Calculated properties

At the DFT-PBEsol level, ZrCr2SiC4 (space group P3m1) shows a minimum optical phonon frequency ω_min at the Γ point (imaginary modes negative) of 86.84 cm⁻¹.

At the DFT (r2SCAN) level, La3AlS (space group Pm-3m) shows a minimum optical phonon frequency ω_min at the Γ point (imaginary modes negative) of 15.97 cm⁻¹.

At the DFT-PBEsol level, ZrTiAgIn (space group P4mm) shows a minimum optical phonon frequency ω_min at the Γ point (imaginary modes negative) of 97.08 cm⁻¹, a phonon contribution to the basal-plane electrical resistivity at 300 K of 25.02 μΩ·cm, a ρc (phonon-limited, 300 K) of 44.70 μΩ·cm, an electron-phonon interaction constant lambda of 0.392 and an electron MFP at 300 K of 5.361 nm.

At the DFT (r2SCAN) level, Mg₃V₂O₈ (space group Cmce) (+1% (001) biaxial strain, out-of-plane dimension fixed) shows a minimum optical phonon frequency ω_min at the Γ point (imaginary modes negative) of 144.2 cm⁻¹, an average electronic part of the relative permittivity of 3.537 and a polarization-averaged long-wavelength refractive index of 1.881.

At the optB88-vdW level, HfS2 (space group P63mc) shows a minimum optical phonon frequency ω_min at the Γ point (imaginary modes negative) of 33.81 cm⁻¹.

According to DFT (LDA), Nb₃Mo₅ (space group Im3̄m) has a minimum optical phonon frequency ω_min at the Γ point (imaginary modes negative) of 161.0 cm⁻¹.

At the MACE-MPA-0 (machine-learned potential) level, Zn2SnSiAs4 (space group I-42m) (at 0.5 GPa) shows a minimum optical phonon frequency ω_min at the Γ point (imaginary modes negative) of 72.08 cm⁻¹.

According to DFT (r2SCAN), ZnSe (space group R3m) has a minimum optical phonon frequency ω_min at the Γ point (imaginary modes negative) of 44.36 cm⁻¹.

At the hybrid DFT (HSE06) level, Ag₃SO₄F (space group P4̄3m) (uniaxial strain ∥ [110]: -3%) shows a minimum optical phonon frequency ω_min at the Γ point (imaginary modes negative) of 39.70 cm⁻¹.

According to PET-OMAD-S (machine-learned potential), CaCdCu₄O₆ (space group Pmm2) (biaxial ε∥ = -1.5%, (100) plane) has a minimum optical phonon frequency ω_min at the Γ point (imaginary modes negative) of 72.73 cm⁻¹.

At the DFT-PBEsol level, ilmenite-type MnNiO₃ (biaxial ε∥ = -2%, (0001) plane) shows a minimum optical phonon frequency ω_min at the Γ point (imaginary modes negative) of 200.6 cm⁻¹.

According to DFT-PBEsol, ScAlN₂ (space group R3̄m) (uniaxial strain ∥ [112̄0]: -2.4%) has a minimum optical phonon frequency ω_min at the Γ point (imaginary modes negative) of 209.1 cm⁻¹, a lattice thermal conductivity at 300 K, averaged over x, y and z of 30.04 W/m-K, a κL (⊥ c, 300 K) of 30.57 W/m-K, a c-axis lattice thermal conductivity at 300 K of 28.98 W/m-K and an orientation-averaged phonon thermal conductivity at 300 K for isotopically pure material of 30.05 W/m-K.

At the rev-vdW-DF2 level, Te₂Se (space group R3m) (pressurized to 0.5 GPa) shows a minimum optical phonon frequency ω_min at the Γ point (imaginary modes negative) of 90.78 cm⁻¹, a lattice thermal conductivity at 300 K, averaged over x, y and z of 3.046 W/m-K, a κL (⊥ c, 300 K) of 3.954 W/m-K, a c-axis lattice thermal conductivity at 300 K of 1.228 W/m-K and an orientation-averaged phonon thermal conductivity at 300 K for isotopically pure material of 3.079 W/m-K.

At the DFT-PBEsol level, HfTiW6 (space group Cmmm) shows a minimum optical phonon frequency ω_min at the Γ point (imaginary modes negative) of 129.0 cm⁻¹, an electron-phonon interaction constant lambda of 0.396 and an electron MFP at 300 K of 9.089 nm.

According to DFT-PBEsol, antifluorite Li₂O (uniaxial strain ∥ [111]: +4.5%) has a minimum optical phonon frequency ω_min at the Γ point (imaginary modes negative) of 372.6 cm⁻¹, a lattice thermal conductivity at 300 K, averaged over x, y and z of 15.12 W/m-K, a c-axis lattice thermal conductivity at 300 K of 12.94 W/m-K and an orientation-averaged phonon thermal conductivity at 300 K for isotopically pure material of 15.44 W/m-K.

At the DFT (r2SCAN) level, cubic CaHfF₆ shows a minimum optical phonon frequency ω_min at the Γ point (imaginary modes negative) of 18.42 cm⁻¹, an average electronic part of the relative permittivity of 1.875, a polarization-averaged long-wavelength refractive index of 1.369 and a Δn (ne − no) of 0.000.

According to DFT (LDA), AgTeF₆ (space group Fm3̄m) has a minimum optical phonon frequency ω_min at the Γ point (imaginary modes negative) of -30.16 cm⁻¹.

At the DFT-PBEsol level, HfNiSi₂ (space group Pmn2₁) shows a minimum optical phonon frequency ω_min at the Γ point (imaginary modes negative) of 91.95 cm⁻¹, an electron-phonon interaction constant lambda of 0.331 and an electron MFP at 300 K of 6.881 nm.

At the hybrid DFT (HSE06) level, TaNb₂Au₆ (space group R3̄m) (pressurized to 4 GPa) shows a minimum optical phonon frequency ω_min at the Γ point (imaginary modes negative) of 51.62 cm⁻¹.

At the DFT-PBEsol level, La₆AsP₃Se₂ (space group C2) shows a minimum optical phonon frequency ω_min at the Γ point (imaginary modes negative) of 89.22 cm⁻¹.

At the DFT-PBEsol level, MnZn₂CoSe₄ (space group P4̄2m) ([001] axis strained by +1.5%, remaining dimensions unchanged) (remark: doubtful) shows a minimum optical phonon frequency ω_min at the Γ point (imaginary modes negative) of 58.29 cm⁻¹.

According to DFT-PBEsol, Mn₃AsTe₄ (space group I4̄2m) (remark: not the ground state) has a minimum optical phonon frequency ω_min at the Γ point (imaginary modes negative) of -46.14 cm⁻¹.

According to PET-OMat-S (machine-learned potential), Cd2Ni3Si (space group R-3m) has a minimum optical phonon frequency ω_min at the Γ point (imaginary modes negative) of 98.62 cm⁻¹.

According to DFT-PBEsol, HfSi₃O₈ (space group C2/m) has a minimum optical phonon frequency ω_min at the Γ point (imaginary modes negative) of 22.80 cm⁻¹.